DFT results

Ti3Os5Ge2 (I4/m); DFT (r2SCAN); magnetic moment per atom 0.00 μB per atom
Al5Ta24Se49 (Pm); r2SCAN+D4; magnetic moment per atom 0.00 μB per atom
CrTi2N3 (C2/m); DFT (r2SCAN); magnetic moment per atom 0.00 μB per atom
W3Te2Se4 (Cmcm); DFT (r2SCAN); magnetic moment per atom 0.00 μB per atom
HoBeSi (I41md); DFT (r2SCAN) (remark: 4f moments left out); magnetic moment per atom 0.00 μB per atom
Y2ZrC2 (P-3m1); r2SCAN+rVV10 (remark: the magnetic order is undecided); magnetic moment per atom 0.08 μB per atom
CsPt4Cd4 (P4/mmm); DFT (r2SCAN); magnetic moment per atom 0.00 μB per atom
Ti39N41 (P-3m1); DFT (r2SCAN); magnetic moment per atom 0.00 μB per atom
Ga3AsS3 (Pmn21); DFT (r2SCAN); magnetic moment per atom 0.00 μB per atom
CsScGaThTe2 (P3m1); DFT (r2SCAN) (remark: the magnetic order is undecided); magnetic moment per atom 0.00 μB per atom
BaSr2Mg6N6 (P-31m); r2SCAN+rVV10; magnetic moment per atom 0.00 μB per atom
Pb2ZrTiO8 (P2/c); r2SCAN+rVV10; magnetic moment per atom 0.00 μB per atom
Ga(SeH)Se (Cc); DFT (r2SCAN); magnetic moment per atom 0.00 μB per atom
In2N (P63mc); r2SCAN+rVV10; magnetic moment per atom 0.00 μB per atom
RbLi2Sc3O6 (P-3m1); r2SCAN+rVV10; magnetic moment per atom 0.00 μB per atom
Fe2CoSn (Cmcm); DFT (r2SCAN); magnetic moment per atom 1.85 μB per atom
Re5IrAl7 (I4mm); DFT (PBEsol); magnetic moment per atom 0.00 μB per atom
NiW2O6 (P42/mnm); r2SCAN+U; magnetic moment per atom 0.00 μB per atom
La4Ni3Ir (Pm); DFT (r2SCAN); magnetic moment per atom 0.00 μB per atom
Mg2FeIr2 (I4/mmm); DFT (r2SCAN); magnetic moment per atom 0.00 μB per atom
Zr8Ge3Si12P (Pmm2); DFT (r2SCAN); magnetic moment per atom 0.00 μB per atom
CeZr2C2N (P4/nmm); DFT (PBEsol); magnetic moment per atom 0.00 μB per atom
Ga4TeSe3 (P3m1); vdW-DF-cx; magnetic moment per atom 0.00 μB per atom
La3Mg4Cd4Hf2Ta3O24 (P1); HSEsol; magnetic moment per atom 0.00 μB per atom
Mg3Hf4TiN8 (P-4m2); revTPSS; magnetic moment per atom 0.00 μB per atom
ZnBe3Te4 (P-43m); r2SCAN+rVV10; magnetic moment per atom 0.00 μB per atom
Mg3WO6 (P21/c); r2SCANh; magnetic moment per atom 0.00 μB per atom
Li14MnN5 (Cmcm); DFT (r2SCAN); magnetic moment per atom 0.00 μB per atom
AgGa(CO3)2 (R-3); r2SCAN+rVV10; magnetic moment per atom 0.00 μB per atom
VZn2Al (P4/mmm); DFT (r2SCAN); magnetic moment per atom 0.00 μB per atom
ReAl (P4/nmm); DFT (r2SCAN); magnetic moment per atom 0.00 μB per atom
Ga4Se3S (P63mc); r2SCAN+rVV10; magnetic moment per atom 0.00 μB per atom